DFT results

Crystal & Space group & System & Functional & Remark & Transition level ε(+/0) measured from the VBM [eV] & Transition level ε(+/0) measured down from the CBM [eV] \\
\hline
Sr2ZnBiP & P21/m & Dy on Sr's site, site 2e at 0.23 0.25 0.97 & r2SCAN+rVV10 with HSE06 band edges & 4f levels left out & 0.67 & 0.17 \\